* Fe5Zn3 (Cmmm): r²SCAN states at the Fermi level 0.49 per eV per atom
* ordered TiMnCoGe0.5Si0.5 (P-4m2, #115): r²SCAN shear modulus 144 GPa, Young's modulus 357 GPa, Poisson ratio 0.24, density 7.52 g/cm³, hydrostatic bulk modulus 230 GPa, universal anisotropy index 0.00
* PrSn2 (Cmmm): r²SCAN nearest neighbours (Sn–Sn) 2.99 Å, nearest neighbours (Pr–Sn) 3.28 Å
* A-site-ordered perovskite PrCu3Mn4O12: r2SCAN+U (remark: 4f levels left out) net moment without 4f moments 10.00 μB per formula unit, magnetisation without 4f moments 0.60 T, spin polarisation at Fermi level percent without 4f moments 100
* LiSc(CO3)2 (R-3, #148): r2SCAN shifted to the HSE06 gap refractive index at 589 nm (across c) 1.81, refractive index at 589 nm (along c) 1.60
* Ba12InSi5 (Immm, #71): r²SCAN electrons per atom (filled shells, Ba 5p) 6.0, band centre from the Fermi level (filled shells, Ba 5p) -14.22 eV, electrons per atom (filled shells, In 5s) 1.7, band centre from the Fermi level (filled shells, In 5s) -4.63 eV, electrons per atom (filled shells, In 5p) 3.4, band centre from the Fermi level (filled shells, In 5p) -0.51 eV
* Ca2ZrPt4Ge3 (P-4m2, #115): r²SCAN reflectance (450 nm) 47 %, reflectance (550 nm) 45 %, reflectance (633 nm) 45 %, reflectance (650 nm) 44 %
* LaMg3Ag4 (R-3m): r²SCAN states at the Fermi level per eV per atom of its element (La 5d) 1.82, states at the Fermi level per eV per atom of its element (La 4f) 0.11, states at the Fermi level per eV per atom of its element (Ag 4d) 0.040
* Sc6MgHf2 (P-6m2, #187): r²SCAN largest spin moment within a sphere 0.60 μB, mean spin splitting in the top 1 eV of filled states 0.007 eV, mean spin splitting in the bottom 1 eV of empty states 0.005 eV, largest spin polarisation of a current 0.0 %, best other order less best altermagnet -0.8 meV per magnetic atom
* Sr2Ge3O8 (P21/c, #14): r²SCAN electron mass (along b) 0.45 m_e, electron mass (at 15° from c) 0.46 m_e, electron mass (at 15° from the normal to the bc plane) 0.50 m_e
* Hf4IrCu (P4/mmm): r²SCAN field gradient Vzz (Cu) -3.41 ×10²¹ V/m², field gradient's asymmetry (Cu) 0.00, quadrupole coupling size (Cu) 18.1 MHz, highest NQR line (Cu) 9.07 MHz
* PbSe2 (Pa-3, #205): r2SCAN+SOC valence split off energy 0.23 eV, valence spin splitting 0.00 meV, valence spin splitting coefficient α 0.00 eV Å, conduction spin splitting 0.00 meV, conduction spin splitting coefficient α 0.00 eV Å